DFT results

Crystal & Space group & System & Functional & Result \\
\hline
Al$_5$Mo & P6$_3$22 & - & HSE06+SOC & σ/τ (undoped, 300 K) 330 ×10¹⁸ per Ω m s; σ/τ (undoped, 600 K) 330 ×10¹⁸ per Ω m s; σ/τ (undoped, 900 K) 330 ×10¹⁸ per Ω m s \\
Zn$_4$CdSe$_4$S & Imm2 & - & r2SCAN+SOC & σ/τ (undoped, 900 K) 0.00016 ×10¹⁸ per Ω m s \\
perovskite-type Rh$_3$LaB & - & - & r2SCAN & vib. free energy (50 K) 38 meV per atom; vib. free energy (100 K) 34 meV per atom; vib. free energy (200 K) 15 meV per atom; vib. free energy (298 K) -14 meV per atom; vib. free energy (600 K) -144 meV per atom; vib. free energy (1000 K) -375 meV per atom \\
VTe & P4/nmm & at 300 kelvin & r2SCAN+rVV10 & median mean free path (MFP) of heat-conducting phonons 44 nm; median speed of heat-carrying phonons 1.7 km/s; median lifetime of heat-carrying phonons 22 ps \\